Simulation summary

Calculations on an unsupported (101) nanosheet comprising 5 cationic layers of orthorhombic Pca21-HfO2 (polar axis c, bare) with r2SCAN+rVV10 (remark: this method missed its lab check; it may have no barrier to the lower form; only metastable) yield a (d_1,2 − d_bulk)/d_bulk for cation planes numbered from the +P face of 1.1 %, a (d_2,3 − d_bulk)/d_bulk for cation planes numbered from the +P face of -6.4 %, a (d_3,4 − d_bulk)/d_bulk for cation planes numbered from the +P face of -0.3 % and a (d_4,5 − d_bulk)/d_bulk for cation planes numbered from the +P face of -6.6 %.
Calculations on a free-standing (100) film of 8 cation layers cut from tetragonal (P42/nmc) Hf0.5Zr0.5O2 (indexed on a 3.6 × 3.6 × 5.2 Å cell, Hf and Zr in alternate planes, 1×2 cell, bare) with r2SCAN+rVV10 (remark: this method missed its lab check; it may have no barrier to the lower form; only metastable) yield a percent change in the distance between cation planes 1 and 2 with respect to the bulk (counting from the side with the higher vacuum level) of -17.6 %, a percent change in the distance between cation planes 2 and 3 with respect to the bulk (counting from the side with the higher vacuum level) of 11.8 %, a percent change in the distance between cation planes 3 and 4 with respect to the bulk (counting from the side with the higher vacuum level) of -6.3 %, a percent change in the distance between cation planes 4 and 5 with respect to the bulk (counting from the side with the higher vacuum level) of 7.8 %, a percent change in the distance between cation planes 5 and 6 with respect to the bulk (counting from the side with the higher vacuum level) of -9.2 % and a percent change in the distance between cation planes 6 and 7 with respect to the bulk (counting from the side with the higher vacuum level) of 19.0 %.